DFT results

mTASK run on CdHg3S4 in Pm-3m (remark: doubtful) finished: k at 589 nm = 0.218
LDA run on AgCa₂Cu₃P₄ in P-4m2, No. 115 (remark: doubtful) finished: k at 589 nm = 2.176